Calculated properties

BN (F-43m), (111) CTB, rotation twin, electron density of 10×10²⁰ /cm³ in the conduction band by LDA on r2SCAN geometries (remark: not checked against measurements) => fault energy 128 mJ/m²
InP (F-43m), antiphase boundary with (110) as its boundary plane, electron-doped to 2×10²⁰ free carriers/cm³, after lateral sliding from ideal registry by PBEsol on r2SCAN geometries (remark: not checked against measurements) => fault energy 380 mJ/m²
SiC (F-43m), antiphase boundary on (110), after sliding sideways from the ideal structure, under 3% compressive strain along the plane's normal, counting the work against that constant stress by LDA on r2SCAN geometries (remark: not checked against measurements) => fault energy 2205 mJ/m²
InN (P6_3mc), I2 stacking fault on (0001), ε⊥ = +3% (tension positive), energies as enthalpies at the resulting constant normal stress by LDA on r2SCAN geometries (remark: not checked against measurements) => fault energy 49.7 mJ/m²